First-principles data

| Formula | Space group | System | Theory | Result |
|---|---|---|---|---|
| OSc6 | P-31m | (0001) in-plane biaxial strain of -2.4% | GGA-PBEsol | N(E) within ~0.2 eV of E_F 1.499 states/eV per atom; E(ε) − E(0) 12.53 meV per atom; avg. in-plane stress (+ = tension) -4.104 GPa |
| TaZn7 | Fm-3m | uniaxial strain ∥ [111]: -1.5% | WC | N(E) within ~0.2 eV of E_F 0.289 states/eV per atom |
| Ni2Si6Ti | P-3m1 | (0001) plane strained biaxially by -3%, remaining dimensions unchanged | r²SCAN | N(E) within ~0.2 eV of E_F 0.322 states/eV per atom; avg. in-plane stress (+ = tension) -12.97 GPa |
| F6KPd | R-3m | uniaxial strain ∥ [1-100]: -3.6% | BLYP | N(E) within ~0.2 eV of E_F 1.063 states/eV per atom |